First-principles data

| crystal | system | method | remark | result |
|---|---|---|---|---|
| an O vacancy with 2 N in place of 2 O beside it near the interface of Al2O3 on GaN(0001) | 0.8 Å into the amorphous Al2O3 from interface 1, the Ga face, (0001), of GaN against Al2O3 | hybrid DFT (HSE06) | one site in one model; its depth differs with its charge; this method missed its lab check | isotropic Ga-69 hyperfine coupling constant of the atom with the largest spin density, charge state -1 2255.9 MHz |
| As vacancy with extra O near the As-terminated In0.5Ga0.5As(001)/Al2O3 interface | depth 1.1 Å in the In0.5Ga0.5As, upper As-terminated (001) face against Al2O3, interface 1 | hybrid DFT (HSE06) | one site in one model; this method missed its lab check | isotropic Ga-69 hyperfine coupling constant of the atom with the largest spin density, charge state 0 2019.9 MHz |